Computed values

The neutral Te vacancy (V<sub>Te</sub>) (site 3 of 3) in ordered MoSe<sub>0.5</sub>Te<sub>1.5</sub> [P2<sub>1</sub>/m] (24-atom simulation cell) was studied in r2SCAN+D3(BJ), where its average outward breathing displacement of the defect's nearest neighbours equals 0.095 Å and its maximum change in position of a host atom equals 0.136 Å.
The neutral Ge vacancy (V<sub>Ge</sub>) in C1 Ge1 Si4 [P3m1] (24-atom simulation cell) was studied in r2SCAN, where its average outward breathing displacement of the defect's nearest neighbours equals 0.235 Å and its maximum change in position of a host atom equals 0.418 Å.
The neutral Si vacancy (V<sub>Si</sub>) in zinc silicate-II (28-atom simulation cell) was studied in PBE, where its average outward breathing displacement of the defect's nearest neighbours equals 0.205 Å and its maximum change in position of a host atom equals 0.382 Å.
The neutral O vacancy (V<sub>O</sub>) in B1 zinc oxide (32-atom simulation cell) was studied in PBEsol, where its average outward breathing displacement of the defect's nearest neighbours equals -0.071 Å and its maximum change in position of a host atom equals 0.071 Å.
Within rev-vdW-DF2, the neutral Ta vacancy (V<sub>Ta</sub>) in Ta1 Te4 W1 [P-6m2] (24-atom simulation cell) is found to have an average outward breathing displacement of the defect's nearest neighbours of 0.019 Å and a maximum change in position of a host atom of 0.119 Å.
Within PBEsol, a neutral Si-on-Ge antisite (Si<sub>Ge</sub>) in Ge1 N4 Si2 [P2<sub>1</sub>/m] (28-atom simulation cell) is found to have an average outward breathing displacement of the defect's nearest neighbours of -0.078 Å and a maximum change in position of a host atom of 0.084 Å.
Within PBEsol, the neutral Au vacancy (V<sub>Au</sub>) in Ag3 Au3 Sn2 [P-6m2] (24-atom simulation cell) is found to have an average outward breathing displacement of the defect's nearest neighbours of -0.053 Å and a maximum change in position of a host atom of 0.122 Å.
The neutral Bi vacancy (V<sub>Bi</sub>) in Bi1 Sb1 Te3 [R3m] (35-atom simulation cell) was studied in PBE+D3(BJ), where its average outward breathing displacement of the defect's nearest neighbours equals -0.051 Å and its maximum change in position of a host atom equals 0.154 Å.
A neutral Cs vacancy in Cs2CdPbF6 [Fm-3m] (40-atom cell) was studied in PBEsol, where its average outward breathing displacement of the defect's nearest neighbours equals 0.175 Å and its maximum change in position of a host atom equals 0.176 Å.
Within PBE, the neutral S vacancy (V<sub>S</sub>) (3-fold site) in Ge1 Hf1 S8 Zr2 [P-42m] (24-atom simulation cell) is found to have an average outward breathing displacement of the defect's nearest neighbours of 0.093 Å and a maximum change in position of a host atom of 1.046 Å.
A neutral Al vacancy (site 2 of 2) in ScInAl2N4 [P3m1] (32-atom cell) was studied in r2SCAN, where its average outward breathing displacement of the defect's nearest neighbours equals 0.321 Å and its maximum change in position of a host atom equals 0.352 Å.
Within PBEsol, the neutral Fe vacancy (V<sub>Fe</sub>) in Fe1 O3 P1 [R3m] (40-atom simulation cell) is found to have an average outward breathing displacement of the defect's nearest neighbours of 0.108 Å and a maximum change in position of a host atom of 1.044 Å.